Computed values

Sr₅In₄Sn in P4/mmm, #123; r2SCAN; average atomic basin volume of strontium from Bader analysis 21.8 Å³; average atomic basin volume of indium from Bader analysis 44.5 Å³; average atomic basin volume of tin from Bader analysis 46.8 Å³
Rb2Y2HfSe6 in C2/m; r2SCAN+rVV10; principal EFG component Vzz at the Rb site -5.01 ×10²¹ V/m²; (Vxx − Vyy)/Vzz at the Rb site 0.18; absolute value of eQV_zz/h at the rubidium nucleus 16.2 MHz; highest ν_NQR(Rb) 8.14 MHz; principal EFG component Vzz at the Y site 0.99 ×10²¹ V/m²; (Vxx − Vyy)/Vzz at the Y site 0.25
Ca3EuBr8 in R-3m; r2SCAN+rVV10; basal-plane hole effective mass 10 m_0
Ti₂AsSe₆ in C2/m, #12; r2SCAN+rVV10; electron occupation of the 3d subshell per titanium atom 2.7; titanium 3d band centre (filled states only, Fermi level at zero) -2.53 eV; electron occupation of the 4s subshell per arsenic atom 1.8; arsenic 4s band centre (filled states only, Fermi level at zero) -10.79 eV; electron occupation of the 4p subshell per arsenic atom 2.8; electron occupation of the 4p subshell per selenium atom 4.4
MgIrZn4 in P6/mmm; r2SCAN; electron occupation of the 5d subshell per iridium atom 8.7; iridium 5d band centre (filled states only, Fermi level at zero) -2.66 eV; electron occupation of the 3d subshell per zinc atom 10; zinc 3d band centre (filled states only, Fermi level at zero) -7.83 eV
In₆GaBi₂ in C2/m, #12; r2SCAN+rVV10; E_form 0.05 eV atom⁻¹
MgNi3Zn2 in P4/mmm; r2SCAN; C11 205 GPa; C12 82.2 GPa; C13 122 GPa; C33 165 GPa; C44 108 GPa; C66 82.1 GPa
NaFeBr₃ in Ama2, #40; r2SCAN+U+rVV10; energy above hull (E_hull) 69 meV/atom; mass density 3.51 g/cm3
PdPtB in P2/m, #10; r2SCAN; C11 247 GPa; C12 174 GPa; C13 215 GPa; C22 296 GPa; C23 160 GPa; C33 263 GPa
CaSnSe₂ in R3̄m, #166; r2SCAN+rVV10; conduction-band effective mass 0.26 m_0
ScTa2S6 in C2/m; r2SCAN+rVV10; absolute value of eQV_zz/h at the tantalum nucleus 908 MHz; highest ν_NQR(Ta) 192 MHz
Cs2RbBiF6 in Fm-3m; r2SCAN shifted to the HSE06 gap; static refractive index n(0) 1.54; optical dielectric constant 2.37; refractive index at 589 nm 1.56; Abbe number Vd 48; direct absorption onset at α = 1 μm⁻¹ 6.29 eV; calculated optical absorption onset relative to Eg 0.19 eV